First-principles data

With r2SCAN+rVV10, we obtain for monoclinic (P21/c) HfO2 with Mg on 6.25% of the cation sites and compensating vacancies on 3.12% of the O sites (clamped to the polar phase's (001) plane at +2% biaxial strain, in its own lowest orientation, one quasi-random Hf30Mg2O62 cell) an effective coordination number of magnesium of 5.7, an average bond length of Mg of 2.105 Å, an effective coordination number of hafnium of 6.6, an average bond length of Hf of 2.119 Å, an effective coordination number of oxygen of 3.4 and an average bond length of O of 2.120 Å.